Formula & Symmetry & System & Functional & Remark & Electron effective mass m* [m₀] \\
\hline
trigonal silicon diselenide & P-3m1 & +2.25% biaxial strain in the (0001) plane & DFT-LDA & doubtful: the gap is so narrow that the bands may be inverted & 0.27 \\
ScAl3N4 & R3m & -2.25% biaxial strain in the (11-20) plane, other dimensions held & DFT-LDA & - & 0.98 \\
Si2H7NS & Cc & - & rVV10 & - & 0.58 \\
triclinic C6H14N4O4Se2 & P-1 & - & HSE06+D3(BJ) & doubtful & 3.86 \\
orthorhombic Mg5S3Se2 & Immm & - & HSE & doubtful & 0.31 \\
monoclinic Zn3MgO4 & Cm & - & DFT-LDA & - & 0.21 \\
BeMg3Se2Te2 & Pmm2 & - & GGA-PBEsol & - & 0.20 \\
MgBeCd4Se6 & P3m1 & - & SCAN+rVV10 & - & 0.13 \\
hexagonal SrKSiO3F & P-6m2 & - & GGA-PBEsol & - & 0.57 \\
Ca6SO2Cl6 & P-31m & - & vdW-DF-cx & - & 0.81 \\
rhombohedral WY6S12 & R-3 & - & r²SCAN & - & 0.90 \\
NaAlSiTe4 & I-4 & - & GGA-PBEsol & - & 2.37 \\
ferroelectric LiTaO3 & R3c & +1% uniaxial strain along [1-100] & GGA-PBEsol & doubtful & 0.94 \\
AlB4N5 & I-4m2 & -1% biaxial strain in the (100) plane & GFN1-xTB (tight binding) & doubtful & 2.19 \\
monoclinic Bi4Te3S3 & Cm & - & r2SCAN+D3(BJ) & - & 0.29 \\
monoclinic AsOF & P21 & - & rVV10 & - & 1.14 \\
monoclinic C2As4O4Se3 & C2/c & - & r2SCAN+D4 & - & 1.42 \\
CO2-III & Cmce & - & r2SCAN+D3(BJ) & - & 0.71 \\
hexagonal SiGe & P-6m2 & +1.5% biaxial strain in the (10-10) plane, other dimensions held & TASK & - & 0.33 \\
Fr4CuBr3 & Cmmm & - & GGA-PBEsol & - & 0.52 \\
monoclinic Zn3LiKO4 & Cm & +1.5% biaxial strain in the (001) plane & r²SCAN & - & 0.32 \\
orthorhombic gallium(II) sulfide & Cmcm & - & AK13 & doubtful & 0.61 \\
orthorhombic Zn2CaO3 & Immm & on the lattice of SrZn2O3 & MGGAC & - & 0.29 \\
triclinic CdZnMg2O4 & P-1 & - & rev-vdW-DF2 & - & 0.24 \\